Within r²SCAN on r²SCAN+rVV10 geometries, a surface Co atom (bonded to 9 Co, and to C of the adsorbate; 0.1 Å above the adsorbate-free surface's top heavy atom; one of 6 alike) beside reacted InMe3 (split into CH3In (on Co) and 2 × CH3 (on Co)) on pristine Co(0001) (coverage = 1.19/nm2) (remark: other products may be lower) is found to have a Co Bader charge (ground state) of 0.12 e, a q_Bader(Co) with the core hole (hole charge included) of 0.00 e, a site-resolved Co spin moment in the electronic ground state of 1.83 μB and a spin moment on the cobalt atom in the core-hole final state of 0.48 μB.

Within r²SCAN on r²SCAN+rVV10 geometries, a surface Co atom (bonded to 7 Si, and to Cl of the adsorbate; 0.5 Å below the adsorbate-free surface's top heavy atom; one of 2 alike) beside reacted SiCl4 (split into Cl2Si (on Co) and 2 × Cl (on Co and Si)) on (111)-oriented CoSi2 with a bare surface ending in the atomic planes Si, Co, Si (coverage = 0.91/nm2) (remark: other products may be lower) is found to have a Co Bader charge (ground state) of -0.82 e and a q_Bader(Co) with the core hole (hole charge included) of -0.56 e.